{"compound": "MgTe", "space_group": "Pmmn", "system": "(010)-oriented surface, 21.0 Å thick film", "method": "HSE06", "EA [eV]": 3.06}
{"compound": "Mo2SSe2Te", "system": "substitutional oxygen impurity at the sulfur site (O_{S}) in a sheet, 1-in-6 replacement", "method": "r2SCAN", "remark": "doubtful", "EA [eV]": 4.14}
{"compound": "CaHOF", "space_group": "Pmn21", "system": "(100)-oriented surface, 8.8 Å thick film", "method": "HLE16", "EA [eV]": 1.42}
{"compound": "Li2PdI6", "system": "ultrathin sheet", "method": "HISS", "EA [eV]": 5.34}
{"compound": "KBiTe2", "space_group": "R-3m", "system": "(11-20) surface, 4.5 Å film", "method": "HSE06", "EA [eV]": 2.62}
{"compound": "NaBaAgSnSe4", "space_group": "I-4", "system": "(100) surface, 14.8 Å film", "method": "PBEsol+D3(BJ)+SOC", "EA [eV]": 4.20}
{"compound": "RbNaHg2Br6", "space_group": "R-3", "system": "(11-20)-oriented surface, 3.6 Å thick film", "method": "vdW-DF2", "remark": "doubtful: the cells may differ in a second way, such as a distortion that only some of them made, so their differences needn't come from the stated change", "EA [eV]": 3.96}
{"compound": "Ag2Sn3Se8", "space_group": "C2/m", "system": "(110) surface, 13.0 Å film", "method": "HISS", "EA [eV]": 4.49}
{"compound": "CdCl2-type CoCl2", "space_group": "R-3m", "system": "sheet, 2 layers", "method": "HSE06", "EA [eV]": 4.02}
{"compound": "CdGeO3", "space_group": "C2/c", "system": "(001)-oriented surface, 7.9 Å thick film", "method": "r2SCAN", "EA [eV]": 5.23}
{"compound": "ordered InP0.5As0.5", "space_group": "Pca21", "system": "(100)-oriented surface, 10.9 Å thick film", "method": "r2SCAN", "EA [eV]": 4.35}
{"compound": "ordered Mg0.5Zn0.5Te", "system": "(110) thin film, thickness ≈ 11 Å", "method": "HSE06", "EA [eV]": 3.17}
{"compound": "BaCuPS4", "space_group": "I-4", "system": "(100) surface, 16.9 Å film", "method": "HISS", "EA [eV]": 2.29}
{"compound": "Tl2Cu2HfS4", "space_group": "C2/m", "system": "(010) surface, 5.6 Å film", "method": "r2SCAN", "EA [eV]": 3.33}
{"compound": "CoCl3", "system": "neutral chlorine vacancy (V_{Cl}) in a sheet, 32-atom supercell", "method": "LDA", "remark": "doubtful", "EA [eV]": 5.86}
{"compound": "ScAgSnS3", "space_group": "Cmcm", "system": "(010) surface, 20.5 Å film", "method": "PBEsol", "EA [eV]": 4.29}
{"compound": "Tl4InI5", "space_group": "Immm", "system": "(010)-oriented surface, 3.4 Å thick film", "method": "HSE06", "EA [eV]": 2.35}
{"compound": "ordered PbS0.6Se0.4", "space_group": "I4/mmm", "system": "(110)-oriented surface, 6.0 Å thick film", "method": "rev-vdW-DF2", "EA [eV]": 3.02}
{"compound": "Cs2MgCl4", "space_group": "I4/mmm", "system": "(100)-oriented surface, 12.6 Å thick film", "method": "LAK", "EA [eV]": 1.35}
{"compound": "Sr5Sn2", "system": "(001) film, about 8 Å thick, with Pb for the outermost Sn", "method": "HSE06", "EA [eV]": 2.82}
{"compound": "Zn5S2SeTe2", "space_group": "I-4m2", "system": "(100)-oriented surface, 8.1 Å thick film", "method": "r2SCAN", "EA [eV]": 3.50}
{"compound": "CuGeO3", "space_group": "P21/c", "system": "(010)-oriented surface, 10.1 Å thick film", "method": "HSE06", "EA [eV]": 4.90}
{"compound": "BaCuAs", "space_group": "P213", "system": "(001)-oriented surface, 16.5 Å thick film", "method": "HSE06", "EA [eV]": 1.85}
{"compound": "Y2CI2", "space_group": "P-3m1", "system": "ultrathin sheet, 3-layer stack", "method": "r2SCAN+rVV10", "EA [eV]": 4.56}